Computed values

Within DFT-PBEsol, B segregant at the Ta-terminated Mo(110)/WC-type TaN(0001) coincidence interface (1 solute per 1.05 nm², 15:14 surface unit cell match, twist angle 0.4°, TaN strain 1.4% and -0.7%) (remark: the same calculation in r2SCAN missed its lab check; an idealized interface, with no sites tried inside the TaN) is found to have a Rice-Wang change in work of separation per solute atom, solute on the Mo fracture surface (negative if embrittling) of 0.26 eV.
Mg at the Mo(110)/β-Si₃N₄(0001) coincidence interface (1 solute per 1.05 nm², 15:2 surface unit cell match, twist angle 19.5°, Si₃N₄ strain 3.6% and 1.5%) was studied in DFT-PBEsol (remark: the same calculation in r2SCAN missed its lab check; an idealized interface, with no sites tried inside the Si3N4; the fracture surfaces are metastable; includes a transfer of charge that parted faces wouldn't have), where its Rice-Wang change in work of separation per solute atom, solute on the Si₃N₄ fracture surface (negative if embrittling) equals -1.56 eV.
interstitial N at the coincidence interface of Si-terminated CoSi2(111) with Si-terminated 3C-SiC(111) (one solute atom per 1.10 nm², matched at 9:13 surface cells, rotated by 13.9°, SiC strained by 1.5% and 1.5%) was studied in DFT-PBEsol (remark: the same calculation in r2SCAN missed its lab check; an idealized interface, with no sites tried inside the SiC), where its Rice-Wang change in work of separation per solute atom, solute on the CoSi₂ fracture surface (negative if embrittling) equals 0.85 eV.
Within RPBE, Si segregated to the coincidence interface between Mo(110) and N-terminated wurtzite AlN(0001̄) (1 solute per 0.84 nm², 6:5 surface unit cell match, twist angle 19.5°, AlN strain 1.4% and -0.6%) (remark: the same calculation in r2SCAN missed its lab check; an idealized interface, with no sites tried inside the AlN) is found to have a Rice-Wang change in work of separation per solute atom, solute on the Mo fracture surface (negative if embrittling) of -0.59 eV.
N at the coincidence interface of Rh(111) with N-terminated WC-type TaN(0001) (one solute atom per 1.00 nm², matched at 16:13 surface cells, rotated by 13.9°, TaN strained by 1.5% and 1.5%) was studied in DFT-r2SCAN (remark: this method missed its lab check; an idealized interface, with no sites tried inside the TaN; the host has moments that may be an artifact; the fracture surfaces are metastable), where its Rice-Wang change in work of separation per solute atom, solute on the TaN fracture surface (negative if embrittling) equals -0.39 eV and its shift in the work of separation per unit interface area due to segregation, for cleavage leaving the solute on TaN equals -0.06 J m-2.
an interstitial C atom at the Σ5 (310)[001] symmetric tilt boundary of fluorite-structured NiSi₂ (0.92 nm² per solute atom) was studied in DFT-PBEsol (remark: not checked against measurements; the fracture surfaces are metastable; the cut leaves faces that lie above the crystal's plain ones), where its change in Griffith work of interfacial separation per solute atom (Rice-Wang, negative if embrittling), solute at the energetically preferred site on either fracture surface equals -0.04 eV.
O at the coincidence interface of W(001) with TiN(001) (one solute atom per 0.80 nm², matched at 8:9 surface cells, rotated by 45°, TiN strained by -0.2% and -0.2%) was studied in DFT-r2SCAN (remark: this method missed its lab check; an idealized interface, with no sites tried inside the TiN), where its Rice-Wang change in work of separation per solute atom, solute on the TiN fracture surface (negative if embrittling) equals -0.04 eV and its shift in the work of separation per unit interface area due to segregation, for cleavage leaving the solute on TiN equals -0.01 J m-2.
Within DFT-PBEsol, Si at the Σ5 symmetric tilt grain boundary with [001] tilt axis and (210) GB plane in bcc W (0.90 nm² per solute atom) (remark: only its sign in r2SCAN was checked against measurements) is found to have a ΔW_sep per solute atom (Rice-Wang), as-cleaved solute site, negative for embrittlement of -0.50 eV.